With r2SCAN+D3(BJ), we obtain for orthorhombic magnesium silicon nitride (remark: doubtful: it includes the strain energy of another functional's geometry) a ΔEf of -1.4 eV per atom.
With HSE06, we obtain for Ti3Ir2Ge3 (titanium iridium germanide) (space group P-62m) (remark: doubtful: it includes the strain energy of another functional's geometry) a ΔEf of -0.7 eV per atom.
Calculations on BaLa3 intermetallic (space group P4/mmm) with r2SCAN yield a ΔEf of 0.1 eV per atom.
Calculations on Ag2Ga2SSe3 (space group R3m) with BEEF-vdW yield a ΔEf of -0.1 eV per atom.
With r2SCAN, we obtain for Al2GaInP3Sb (space group Cm) a ΔEf of -0.5 eV per atom.
Calculations on SrGeAs2O8 (space group C2/m) with HSE06 yield a ΔEf of -1.8 eV per atom.
Calculations on Mg2CuGaSe4 (magnesium copper gallium selenide) (space group I-42m) with PBEsol yield a ΔEf of -0.8 eV per atom.
Calculations on ScWB2 (scandium tungsten boride) (space group Amm2) with RPA@r2SCAN yield a ΔEf of -0.6 eV per atom.
With AM05, we obtain for Hf2MoAu intermetallic (space group P4/mmm) a ΔEf of -0.4 eV per atom.
With rVV10, we obtain for AsGeSe (space group Pnna) a ΔEf of -0.1 eV per atom.
Calculations on HfPt2 intermetallic (space group I4/mmm) with TM yield a ΔEf of -1.0 eV per atom.
Calculations on Al2GaP2Sb (space group I-4m2) with rSCAN yield a ΔEf of -0.4 eV per atom.